Simulation summary

HSE06 hybrid DFT run on diamond cubic Si (Fd-3m), Y on Si's site, charge 0, spin 1/2, about C1 symmetry, nucleus: Si with 4 Si at 2.35 to 2.36 Å, 5.32 Å from the atom with the most spin (remark: sensitive to the k-mesh; the isotropic part lacks core polarization) finished: isotropic ²⁹Si hyperfine coupling a = -29.9 MHz, axial ²⁹Si hyperfine coupling b (A∥ = a + 2b) = -3.76 MHz
transition-state theory on r²SCAN+rVV10 run on amorphous Al2O3 with 7.2 OH per nm², reaction Mo(CO)6 → Mo(CO)5* + CO at a full inhibitor layer of hexanethiol (bound by HexSH + OH* → C6H13S* + H2O; 4.5 per nm²), 1.11 nm² cell, gas at 10 Pa (remark: not checked against measurements; from a constrained structure, not a true saddle; one patch of a glass that a learned potential made; the final products' energy is unknown; the slab has a lower form; with estimated vibrations) finished: log10 of the net rate per site in s⁻¹, ignoring competing reactions (150 °C) = -56.2, log10 of the net rate per site in s⁻¹, ignoring competing reactions (250 °C) = -45.5, log10 of the net rate per site in s⁻¹, ignoring competing reactions (350 °C) = -38.2
PBEsol ΔSCF on r²SCAN+rVV10 geometries run on adsorbate-free Cu(100), O atom (in O2; bonded to O, and to 2 Cu of the surface; one of 2 alike) of reacted O3 (split into O (on Cu) and O2 (on Cu)), θ = 0.99 nm⁻² (remark: not checked against measurements; other products may be lower) finished: core-level O 1s binding-energy shift (relative to O bonded to O in gaseous O3, after adding the adsorbate-free surface's work function) = -6.54 eV
r²SCAN+rVV10 run on Cl2 adsorbed on bare rutile-phase TiO2(110), intact molecule, surface coverage 0.87 nm^-2 finished: deformation energy of the surface = 0.04 eV, deformation energy of the adsorbate = 0.00 eV, interaction energy of the deformed adsorbate and surface = -0.62 eV, nonlocal dispersion term of the adsorption energy = -0.26 eV, zero-point energy change on adsorption = 0.02 eV, highest harmonic wavenumber of the adsorbate = 543 cm-1
LC-ωPBE-D3(BJ)/SMD//B3LYP-D4 run on aqueous cleavage of the Si-H bond of SiH(SiH3)2-H (a cluster model of silicon) by HF with H3O⁺, direct mechanism with no adduct intermediate, 3 additional explicit waters, preformed etchant complex at 1 mol/L (remark: this method missed its lab check; the change with temperature is unreliable) finished: log10 of the Eyring rate per bond in s⁻¹ (80 °C, 1 mol/L of preassociated etchant) = -4.1
harmonic transition-state theory on r²SCAN+rVV10//rev-vdW-DF2 run on the reaction cyclo[CH2CH2CHCHCH]* → CpH* + H* on Al-terminated Al3Ti(110) (remark: the same calculation in rev-vdW-DF2 missed its lab check on barriers) finished: log10 of the forward rate constant in s⁻¹ (200 °C) = 3.8, log10 of the forward rate constant in s⁻¹ (300 °C) = 5.4, log10 of the forward rate constant in s⁻¹ (400 °C) = 6.6, log10 of the backward rate constant in s⁻¹ (300 °C, per site at unit coverages) = 8.1
r2SCAN meta-GGA run on amorphous InGaZnO4 (cooled at 270 K/ps), O atom (bonded to 1 In, 2 Ga and 1 Zn; 3.12 Å from the defect) at an O vacancy holding one H (charge -1; as H on metal; the missing O was bonded to 1 In, 1 Ga and 1 Zn; nearest metals Zn at 1.5 Å, Ga at 2.0 Å, In at 2.8 Å, In at 3.2 Å and Ga at 3.3 Å) (remark: not checked against measurements; a learned potential made the glass; it may ionize in a larger cell; metals trap two of the electrons, and in HSE06 such forms are almost never as stable as charge +1; without the cell's charged background, about 0.2 eV higher per unit of positive charge; with the core hole its sign may differ) finished: initial-state O 1s binding-energy shift (relative to its element's mean in the defect-free film) = 0.47 eV, initial-state O 1s binding-energy shift (relative to the same atom without the defect) = 0.09 eV
r²SCAN+rVV10//rev-vdW-DF2 run on reaction Ru(EtCp)(dmpd)* → Ru(cyclo[C(CHCH3)CHCHCHCH])(dmpd)* + H* on Ru(0001) precovered with 7.5 NH per nm², 1.59 nm² cell, dmpd: 2,4-dimethylpentadienyl (remark: the same calculation in rev-vdW-DF2 missed its lab check on clean surfaces' barriers; any barrier to entering the layer is left out) finished: energy of the transition state relative to the gas-phase reactant = -0.32 eV
RPBE on rescaled r²SCAN geometries run on Mo (#229), cleavage through a sheet of interstitial H in the (100) plane, H coverage of the plane 20.14 atoms nm⁻² or 2 per primitive 1×1 cell, no net cell charge, cleavage through a 1.58 Å interlayer gap (remark: may be of another magnetic state; may depend on the slab's thickness) finished: change in the relaxed work of separation per H atom (its segregation energy from the crystal to the new surface, negative if it embrittles) = -0.90 eV, relative change in the relaxed work of separation (from the pure crystal's) = -47.2 %
r²SCAN ΔSCF on r²SCAN+rVV10 geometries run on adsorbate-free W(110), F atom (bonded to 2 W of the surface) of the adsorbed product of the step WF6 → WF5* + F*, θ = 0.88 nm⁻² (remark: its lab check passed, but had no case like this; the product may have lower forms) finished: core-level F 1s binding energy (from the Fermi level, calibrated to one measured line) = 684.33 eV
r²SCAN+rVV10 run on 3-atom Ir nanocluster on the (100) face of Si0.5Ge0.5 (2×1 reconstruction, each dimer atom bearing one hydrogen atom), most stable structure found, including reactions with the surface (remark: may include a change of the surface itself; it reacts with the surface, and a lower structure may well be missing) finished: shortest Ir-Ir distance within the cluster = 3.03 Å, shortest distance to a surface H atom = 1.59 Å, net Bader charge on the cluster = -3.22 e, net Hirshfeld spin moment on the cluster = 0.3 μB, adhesion energy against the free cluster frozen in this shape (positive if bound) = 16.73 eV
r2SCAN meta-GGA run on amorphous phase of In-Ga-Zn-O with 3:2:1 cation stoichiometry, O atom (neighbours Ga at 1.86 Å (which has 3 O), Zn at 1.98 Å (4 O), In at 2.21 Å (6 O), In at 2.23 Å (6 O); 3.27 Å from the defect) at an O vacancy (charge +1; the missing O was bonded to 3 In and 1 Ga; nearest metals Ga at 1.8 Å, In at 2.3 Å, In at 2.6 Å, In at 2.7 Å and In at 3.7 Å) (remark: a learned potential made the glass; this form is never the stable one in HSE06) finished: net s spin on the atom (in its PAW sphere) = 0.004 electrons, net p spin on the atom (in its PAW sphere) = 0.034 electrons